- hafnium disilicide (HfSi2), (110) film, thickness ~11 Å, Zr replacing the outermost Hf atoms: GGA-PBE mean distance to the closest neighbouring atom 2.528 Å, thickness between the outermost atoms 9.558 Å, distance from a substituted site to the nearest host atom in the film 2.633 Å